Computed values

MACE-MPA-0 (machine-learned potential) predicts that Ti4TaAl5 in P4/mmm (+0.8% biaxial strain in the (001) plane) has an average volume per atom of 16.4 Å3/atom.

r2SCAN predicts that Ba3Cu6SiGe2 in C2/m ((001) in-plane biaxial strain of +1.5%) has a density of states within about 0.4 eV of the Fermi energy of 0.374 states/eV per atom and a mean biaxial stress (tension positive) of 2.629 GPa.

SevenNet-0 (machine-learned potential) gives BaFeSbO6 in P312 (remark: without LO-TO splitting) an ω_max(Γ) of 578 cm⁻¹.

r2SCAN predicts that BaCo2Sn2 in I4/mmm (fixed BaCo2Ge2 cell) has a calculated energy band gap of 0.00 eV.

AK13 gives GeBi2 in Pbam a calculated energy band gap of 0.23 eV.

MGGAC predicts that FeCoSi in P3m1 (+2% biaxial strain in the (11-20) plane) has a calculated energy band gap of 0.00 eV.

r²SCAN+D3(BJ)-ATM predicts that Li3AgI4 in Pmm2 (remark: doubtful: it includes the strain energy of another functional's geometry) has an energy relative to the I-42m ordering of 0.259 meV atom⁻¹.

r2SCAN predicts that BaBe2ZnB2O6F2 in P-3 (P = 8 GPa) (remark: doubtful) has a harmonic average of the effective mass of holes over crystal directions of 2.203 m_0.

HSE06 gives CoPt2Ni8 in C2/m (+1% biaxial strain in the (010) plane, other dimensions held) a magnetization M of 0.88 μ_B/atom.

LDA predicts that Zr3Hf2S7Se3 in P3m1 (remark: doubtful: it includes the strain energy of another functional's geometry) has a formation energy per atom of -1.57 eV per atom.

optPBE-vdW predicts that CsZn4N2As in P4/mmm has a formation energy per atom of 0.03 eV per atom.

PBEsol predicts that Au2In in Pnma has a density of states within about 0.4 eV of the Fermi energy of 0.285 states/eV per atom.

r2SCAN predicts that Cs2O in Pnnm has a relative energy vs. the R-3m polymorph of 58.37 meV atom⁻¹.

r2SCAN predicts that ScHfNi4Al2 in P-6m2 has a mass density of 7.439 g/cm3, a mean nearest-neighbour distance of 2.492 Å, a cell length a of 4.050 Å, a c-axis lattice parameter of 8.050 Å and an average of the 8 shortest interatomic distances from the Hf site of 2.675 Å.

r²SCAN+D4 gives downeyite (selenium(IV) oxide) (P = 4.5 GPa) a lowest photon energy hν with α ≥ 10 μm⁻¹ of 4.291 eV, a reflectivity at 589 nm of 14.63 %, an optical constant n at 589 nm of 2.239, an extinction coefficient k at 589 nm of 0.000, an optical constant n at 193 nm of 2.138 and an extinction coefficient k at 193 nm of 1.399. In the lab, SeO2 (P42/mbc) at ambient pressure shows a refractive index of 1.76 (at 589 nm).

PET-MAD-S 1.6 (machine-learned potential) predicts that magnesium dicarbide (MgC2) in P4_2/mnm (+1.5% biaxial strain in (110), no Poisson relaxation) has a total energy per atom referenced to zero strain of 3.763 meV atom⁻¹ and a mean biaxial stress (tension positive) of 2.980 GPa.